Computed values

lautite (CuAsS), $\mathrm{V_{S}}^{0}$, 24-atom host supercell, chemical potentials taken from the elemental phases / PBEsol / E$_f$: 2.04 eV
ordered AlAs$_{0.5}$Sb$_{0.5}$ [P3m1], $\mathrm{As_{Sb}}^{0}$ (site 3 of 3), 48-atom host supercell, chemical potentials taken from the elemental phases / PBEsol / E$_f$: -0.69 eV
ordered WS$_{1.25}$Se$_{0.75}$ [P3m1], $\mathrm{V_{S}}^{0}$ (site 1 of 5), 36-atom host supercell, chemical potentials taken from the elemental phases / vdW-DF-cx (remark: doubtful: it includes the strain energy of another functional's geometry) / E$_f$: 3.56 eV
KRbAgAlF$_6$ [F-43m], $\mathrm{V_{F}}^{0}$, 40-atom host supercell, chemical potentials taken from the elemental phases / r2SCAN (remark: doubtful: it includes the strain energy of another functional's geometry) / E$_f$: 5.66 eV
In6NP5 [P2], neutral In vacancy (next to 1 N), 24-atom cell, from the pure elements / PBE / E$_f$: 3.92 eV
InAlO$_3$ (indium aluminum oxide) [P6$_3$/mmc], $\mathrm{V_{Al}}^{0}$, 30-atom host supercell, chemical potentials taken from the elemental phases / PBE / E$_f$: 11.36 eV
Ba2Pd7Hg3O14 [C2/m], neutral Hg interstitial, 26-atom cell, from the pure elements / PBE / E$_f$: 2.13 eV
LaYNb$_2$O$_8$ (lanthanum yttrium niobium oxide) [C2], $\mathrm{V_{O}}^{0}$ (site 4 of 4), 24-atom host supercell, chemical potentials taken from the elemental phases / SevenNet-0 (machine-learned potential) / E$_f$: 6.00 eV
Janus PtSSe [P3m1], $\mathrm{S_{i}}^{0}$, 27-atom host supercell, chemical potentials taken from the elemental phases / PBE (remark: doubtful: it includes the strain energy of another functional's geometry) / E$_f$: 3.43 eV
bridgmanite (MgSiO$_3$) [Pnma], $\mathrm{V_{O}}^{0}$ (next to 2 Si), 40-atom host supercell, chemical potentials taken from the elemental phases / PBEsol+D3 (remark: doubtful: it includes the strain energy of another functional's geometry) / E$_f$: 6.71 eV
TiSnS$_3$Se [P3m1], $\mathrm{V_{Se}}^{0}$, 24-atom host supercell, chemical potentials taken from the elemental phases / MACE-MPA-0 (machine-learned potential) (remark: doubtful: it includes the strain energy of another functional's geometry) / E$_f$: 0.96 eV
SnPtSe4 [P-3m1], neutral Sn-on-Se antisite (next to 3 Pt), 24-atom cell, from the pure elements / LDA (remark: doubtful: it includes the strain energy of another functional's geometry) / E$_f$: 0.47 eV
rock-salt PbTe [Fm-3m], $\mathrm{V_{Pb}}^{0}$, Te-rich environment, 32 atoms per supercell / SevenNet-l3i5 (machine-learned potential) / E$_f$: 0.47 eV
NaSb$_3$F$_{10}$ [P6$_3$], $\mathrm{Cu_{i}}^{0}$, 28-atom host supercell, chemical potentials taken from the elemental phases / WC (remark: doubtful: it includes the strain energy of another functional's geometry) / E$_f$: 2.70 eV
Zn$_2$GeO$_4$ [I-42d], $\mathrm{V_{Ge}}^{0}$, 28-atom host supercell, chemical potentials taken from the elemental phases / PET-OMat-S (machine-learned potential) / E$_f$: 10.69 eV
ScCu$_2$GaO$_4$ (scandium copper gallium oxide) [P-3m1], $\mathrm{Sc_{Cu}}^{0}$, 32-atom host supercell, chemical potentials taken from the elemental phases / PBEsol / E$_f$: -1.46 eV